When ZnPd2Ag (space group Fm-3m) (on the lattice of MgPd2Ag) is calculated with r2SCAN, the mean distance to the nearest neighbour is 2.741 Å and the mean distance from the Zn site to its 8 nearest neighbours is 2.741 Å.